- LaAc4Pt4 [C2/m]: r2SCAN density 11.34 g/cm³, energy above competing phases 61 meV/atom, cohesive energy 5.64 eV/atom, states at Fermi level 0.74 per eV per atom
- MnP-type palladium monogermanide [Pnma]: r2SCAN spin polarisation of the current, negative for the minority spin 0.00 %, lowest plasma frequency of any direction 4.68 eV, highest plasma frequency of any direction 5.36 eV, resistivity times mean free path 15.5 10⁻¹⁶ Ω m², resistivity times mean free path, along the best axis 13.4 10⁻¹⁶ Ω m², resistivity times mean free path, along the worst axis 19.8 10⁻¹⁶ Ω m²
- TiMo2AlC2 [P6_3/mmc]: r2SCAN bulk modulus 233 GPa
- In2Ti2O7 [C2/m], gap: HSE06, wavelength: 589, thickness: 500: r²SCAN with independent particles and HSE06's gap, at long wavelengths long-wave refractive index by independent particles 1.974, long-wave birefringence by independent particles 0.057
- BaCaCoN2 [C2/m], temperature: 300, mass of: Ba, mass: 87.6: Boltzmann equation in r²SCAN, with Ba's mass set to 87.6 (remark: without scattering by spins) lattice thermal conductivity along b at 300 K by the Boltzmann equation in r2SCAN, with one element's mass changed 5.51 W/(m K), lattice thermal conductivity along c at 300 K by the Boltzmann equation in r2SCAN, with one element's mass changed 4.96 W/(m K)
- LaSc4Pd5 [P4/mmm]: r2SCAN plasma energy in r2SCAN 4.88 eV, resistivity at 300 K of a square wire 8 nm wide in r2SCAN 18.2 μΩ cm, phonon-limited resistivity at 77 K by Ziman's formula in r2SCAN 3.67 μΩ cm, Drude lifetime of the electrons at 300 K in r2SCAN 11.4 fs, rise of the phonon-limited resistivity with temperature at 300 K in r2SCAN 0.347 % per K, ratio of the highest to the lowest resistivity by direction 4.89
- Mn3Cr(PO4)4 [P-1], temperature: 300: r²SCAN+U (remark: without scattering by spins) lattice thermal conductivity in its best direction at 300 K by the Boltzmann equation in r2SCAN+U 5.36 W/(m K), mean lattice thermal conductivity with one isotope of each element at 300 K by the Boltzmann equation in r2SCAN+U 4.37 W/(m K), lattice thermal conductivity along a at 300 K by the Boltzmann equation in r2SCAN+U 4.61 W/(m K), lattice thermal conductivity along b at 300 K by the Boltzmann equation in r2SCAN+U 4.78 W/(m K), lattice thermal conductivity along c at 300 K by the Boltzmann equation in r2SCAN+U 3.54 W/(m K)
- Mn4RhS8 [C2/m]: time-dependent r²SCAN main peak of electron energy loss by TDDFT 22.4 eV